First-principles data

A neutral Mg vacancy in La6Mg23P (space group Fm-3m) (site 4a at 0 0 0, Mg-rich) was studied in DFT (r2SCAN), where its defect formation energy without geometry optimisation equals 1.12 eV.
Within DFT (r2SCAN), a neutral Ag vacancy in AgPuF6 (space group R-3) (Ag-rich) is found to have a defect formation energy without geometry optimisation of 2.79 eV and a net moment change of -1 μ_B.
The point defect V_Rh (q = 0) in B₂CaRh₃ (space group P6/mmm, No. 191) (Rh-rich growth conditions) was studied in DFT (r2SCAN), where its defect formation energy without geometry optimisation equals 3.24 eV and its net moment change equals 0.0 μ_B.
Within DFT (r2SCAN), the point defect V_Y (q = 0) in BiF₂O₂Y (space group P4̄m2, No. 115) (Y-rich growth conditions) is found to have a defect formation energy without geometry optimisation of 14.56 eV and a net moment change of 1 μ_B.